Calculated properties

| formula | symmetry | system | method | calculated energy band gap [eV] |
|---|---|---|---|---|
| wolframite-type ScTaO4 | P2/c | +1.2% uniaxial strain along [010] | M06-HF | 12.79 |